Compound	Space group	Case	Functional	Remark	ΔBE(Ga 2p) vs. defect-free bulk [eV]	Initial-state term of ΔEB(Ga 2p) (defective minus perfect crystal) [eV]	Final-state contribution to the Ga 2p core-level shift relative to the perfect crystal [eV]
wurtzite gallium mononitride	No. 186	rhenium dopant on a gallium site, charge +4, atom: Ga with 4 N at 1.90 to 2.14 Å, 3.3 Å from the defect	r2SCAN ΔSCF	such values missed their lab check, which had only other elements	1.79	1.85	-0.06